r²SCAN-D4//ωB97X-D3(BJ) predicts that the gas-phase dissociation HfCp2(NH2)2 → HfCp2(NH2) + NH2 (remark: not checked against measurements) has a ΔE_diss(0 K) of 3.53 eV. ωB97M-V//ωB97X-D3(BJ) gives the gas-phase dissociative ionization e⁻ + WOF4 → WF4 + O⁺ + 2 e⁻ (remark: not checked against measurements) a thermochemical threshold Eth(0 K) of 20.66 eV. r²SCAN molecular dynamics predicts that one impact of a neutral 25 eV Ar atom on (100)-oriented Si slab with a 2×1 reconstruction and every dimer atom singly terminated by Br (incident along the normal, aimed at a point 0.1 Å from the highest atom, which is Br, on a line that passes 0.10 Å from Br 2.1 Å above the top and 0.70 Å from Si at the top, slab at 0 K, at the moment of the greatest force on the projectile) (remark: one trajectory, not a mean) has a force acting on the projectile of 53.3 eV/Å, a distance between the projectile and the nearest Br atom of 1.56 angstrom, a depth z of the projectile (z = 0 at the topmost host atom, z > 0 below) of -3.50 angstrom and a kinetic energy of the projectile of 1.68 eV. rev-vdW-DF2//r²SCAN+rVV10 predicts that the reaction [CHO2]* + HfCl4 → Cl* + [CHO2]HfCl3* at a full inhibitor layer of HCOOH (bound by HCOOH → CHO2* + ½ H2; 6.7 per nm²) on Cu (111), bare (1.48 nm² supercell) (remark: not checked against measurements) has a ΔETS (vs. separated reactants) of -1.43 eV, a transition-state energy relative to the adsorbed state of 0.03 eV and a reaction energy with the products still adsorbed, referenced to the separated reactants of -1.89 eV. r²SCAN predicts that In/Nb co-substituted Pca2₁ HfO₂ (In on 12.5% of cation sites, Nb on 12.5% of cation sites) (stress-free, one Hf₂₄In₄Nb₄O₆₄ SQS, homogeneous ferroelectric reversal along the tetragonal-mediated path) (remark: the same calculation in r2SCAN+rVV10 missed its lab check; the tetragonal structure is no minimum here, so the path may pass by others; real films switch at far lower fields) has an intrinsic Ec from the steepest slope of the path (forward) of 12.4 MV/cm and an Ec (intrinsic, max. path slope, backward) of 12.9 MV/cm. RPBE//r²SCAN+rVV10 predicts that the ligand transfer F* + TiCl4 → Cl* + TiFCl3, which hands Cl to the added Al atom (originally bonded to 5 F) on α-AlF₃(01-12) carrying one AlF₃ adspecies (1.92 nm² surface cell) (remark: not checked against measurements) has an adsorption energy before reaction (negative if bound) of 0.04 eV, a reaction energy from the separated reactants to the separated products of 0.05 eV, a reaction energy from the separated reactants to the adsorbed products, before desorption of -0.36 eV and a product desorption energy of 0.41 eV. r²SCAN gives an O vacancy near the interface of SiO₂ on both polar faces of 4H-SiC (5.0 Å deep in amorphous SiO₂ measured from interface 1, SiO₂ on the (0001) Si face of 4H-SiC, site bonded to 2 Si atoms) (remark: one site in one model; a metastable level in HSE06; the same calculation in HSE06 missed its lab check) a +2/+1 trap level above the valence band edge of 4H-SiC of 0.03 eV. r²SCAN predicts that an O atom (bonded to 2 In, 1 Ga and 1 Zn; 2.81 Å from the defect) at an O vacancy (charge +2; the missing O was bonded to 1 In, 1 Ga and 1 Zn; nearest metals Zn at 2.0 Å, In at 2.3 Å, Ga at 2.5 Å, Zn at 3.1 Å and In at 3.3 Å) in non-crystalline InGaZnO₄ formed by cooling at 270 kelvin per picosecond (remark: not checked against measurements; a learned potential made the glass; without the cell's charged background, about 0.2 eV higher per unit of positive charge; with the core hole its sign may differ) has an O 1s binding energy shift in the initial-state approximation, relative to the O mean in the pristine film of 0.55 eV and a change in the atom's initial-state O 1s binding energy on introducing the defect of 0.29 eV.